Computed values

At the ωB97M-V//ωB97X-D3(BJ) level, the gas-phase dissociation MoCl3Br⁺ → MoCl2Br⁺ + Cl (remark: not checked against measurements) shows a dissociation energy at 0 K of 3.45 eV.

At the GGA-PBEsol level, wurtzite-phase ZnO ((0001)-oriented film, +2% biaxial strain) (remark: not checked against measurements) shows a lattice constant a of 3.294 Å and a lattice constant c of 5.105 Å.

At the ωB97M-V//r2SCAN+rVV10 level, the reaction O-H* + AlMe2(OiPr) → O-AlMe(OiPr)* + CH4 (AlMe2(OiPr) = isopropoxodimethylaluminium) at a full inhibitor layer of acetic acid (bound by AcOH + OH* → C2H3O2* + H2O; 3.4 per nm²) on amorphous SiO2 surface with an OH density of 4.1 nm⁻² (supercell area of 1.45 nm²) (remark: not checked against measurements; one patch of a glass that a learned potential made; the separated products may be too high; the slab has a lower form) shows a reaction energy (from the separated reactants to the separated products) of -2.46 eV.

At the rev-vdW-DF2 level, Mo(PhEt)2 adsorbed on Mo(110) precovered with 4.6 O per nm² (1.75 nm² cell, PhEt: ethylbenzene) shows a net Bader charge on the adsorbate of -0.42 e, a work function change on adsorption of -1.19 eV and a highest harmonic wavenumber of the adsorbate of 3094 cm-1.

At the r2SCAN+rVV10 level, wurtzite AlN with B on 4.17% of the cation sites ((0001) film at +1% biaxial strain, one quasi-random Al46B2N48 cell) shows a mean Bader charge of Al of 2.50 e, a mean Bader charge of B of 2.18 e and a mean Bader charge of N of -2.48 e.

According to DD-PBE0 on HSE06 geometries, a Ge–vacancy defect pair (Ge_{Si}–v_{Si}) in Si (charge -1, spin 3/2, about C3v symmetry, nucleus: Ge with 3 Si at 2.44 Å, part of the defect, 3.43 Å from the atom with the most spin) (remark: the ground state is unsure; the isotropic part lacks core polarization) has an isotropic ⁷³Ge hyperfine coupling a of -88.0 MHz and an axial ⁷³Ge hyperfine coupling b (A∥ = a + 2b) of -3.50 MHz.

At the r2SCAN ΔSCF level, a Si atom (bonded to 4 O at 1.61 to 1.65 Å; 5.5 Å into the amorphous SiO2 from the electrode's outer plane) in a stack of TaN(001)/a-SiO2/TaN(001) (+4.0 O/nm²) (remark: atoms' shifts narrowly missed their lab check; one small model of the interface; the shift's zero is unsure by a few tenths of an eV; the frozen core made Si's shifts 12% too large in test molecules) shows a core-level Si 2p binding-energy shift (relative to the mean line 3 to 5.5 Å from the metal in the amorphous SiO2) of 0.29 eV.

According to transition-state theory on HSE06-D3(BJ)//r2SCAN+rVV10, the reaction C2H3O2* + H* → AcOH at a full inhibitor layer of acetic acid (bound by AcOH + OH* → C2H3O2* + H2O; 3.4 per nm²) on amorphous WO3, OH coverage 4.1 nm⁻² (native WOx model) (supercell area of 1.46 nm²) (remark: r2SCAN+rVV10 missed its lab check on layers' densities and losses; one patch of a glass that a learned potential made) has a Arrhenius activation energy of desorption of the gaseous product (250 °C) of 0.55 eV and a log10 of the rate constant of desorption of the gaseous product in s⁻¹ (250 °C) of 12.9.

According to r²SCAN, Pb at the fcc Cu Σ9 (221)[1-10] symmetric tilt GB (solute replacing Cu at 2.2 Å from the GB plane, coverage of 1 atom per 0.77 nm²) (remark: this method missed its lab check) has a segregation energy from a substitutional site in bulk Cu (negative if bound) of -0.29 eV.

At the r²SCAN level, interstitial H (H_{i}) diffusion in CuAu-I ordered In0.5Ga0.5As (an ordered alloy, path: the lowest for long-range travel along one line, charge +1) (remark: a rival form or path lies close; not checked against measurements) shows a migration volume (positive if pressure raises the barrier) of -8.6 Å³, a slope of the migration barrier with tensile biaxial strain in the (001) plane of 83 meV/%, a slope of the migration barrier with tensile strain under uniaxial stress along [100] of the tetragonal cell (minimum over orientations) of 6 meV/% and a slope of the migration barrier with tensile strain under uniaxial stress along [100] of the tetragonal cell (maximum over orientations) of 75 meV/%.

According to transition-state theory with Eckart tunneling on PW6B95-D3(BJ)//ωB97X-D3(BJ), the gas-phase protolysis Cu(acac)2 + HCl → Cu(acac)Cl + Hacac (Hacac: acetylacetone (enol), acac: acetylacetonate) (remark: the same calculation in ωB97M-V missed its lab check on rates) has a log10 of the rate constant in cm³ molecule⁻¹ s⁻¹ (100 °C, high-pressure limit) of -17.2, a log10 of the rate constant in cm³ molecule⁻¹ s⁻¹ (200 °C, high-pressure limit) of -16.3, a log10 of the rate constant in cm³ molecule⁻¹ s⁻¹ (300 °C, high-pressure limit) of -15.7 and a log10 of the rate constant in cm³ molecule⁻¹ s⁻¹ (400 °C, high-pressure limit) of -15.2.

At the r²SCAN level, oxygen vacancy in amorphous indium–gallium–zinc oxide (In:Ga:Zn atomic ratio 4:2:3) (average of O sites with first-shell composition Ga1Zn2) (remark: a learned potential made the glass; not checked against measurements) shows an energy relative to the average O site (charge +2) of -0.12 eV.

At the harmonic transition-state theory on RPBE//rev-vdW-DF2 level, breakdown of RuO(CH2CHCHCH2) already adsorbed on ruthenium (10-15) into RuO* and CH2CHCHCH2* (remark: a bond is so stretched that an adsorbate may be little more than its pieces; the path may not begin at the reactant's pose; no saddle, as the path falls straight to the products) shows a log10 of the forward rate constant in s⁻¹ (200 °C) of 9.3, a log10 of the forward rate constant in s⁻¹ (300 °C) of 9.8 and a log10 of the forward rate constant in s⁻¹ (400 °C) of 10.1.

At the HISS level, defect complex of an oxygen vacancy and an added hydrogen atom near the a-Al2O3/a-In3GaZn2O8 heterointerface (2.6 Å from interface 1 on the amorphous In3GaZn2O8 side) (remark: one site in one model; a metastable level in HSE06; the passivant doesn't stay bonded at the defect; the same calculation in HSE06 missed its lab check) shows a transition level above valence band of amorphous In3GaZn2O8 (+2/+1) of 2.01 eV.

According to HSE06-D3(BJ)//r2SCAN+rVV10, the reaction Al(C2H5)* + F* + C2H6(g) → Al(C2H5)2* + HF(g) at a top Al atom (originally bonded to 2 O and 2 F) on a-Al2O3 with an areal fluorine density of 7.2×10¹⁴ cm⁻² (cell area 1.11 nm²) (remark: not checked against measurements; a state may be metastable; one patch of a glass that a learned potential made; the surface is metastable, as it has a lower form) has a reaction energy of the ligand's uptake of 2.28 eV.

At the GGA-PBEsol level, Co at the Σ11 (113)[1-10] symmetric tilt grain boundary in fcc Ir (substituting for Ir, 2.72 solute atoms per nm²) shows a magnetic moment of the Co solute of 1.27 μB.